Pd$_2$HgRbF$_8$ in P$\bar{1}$, #2 by DFT-r2SCAN -> magnitude of the Pd spin magnetic moment with spin-orbit coupling 0.29 μ_B, total spin moment (SOC included) 0.96 μB per formula unit
Pt$_2$HfMg in Cmcm, #63 by DFT-r2SCAN -> g(E$_F$) 0.49 per eV per atom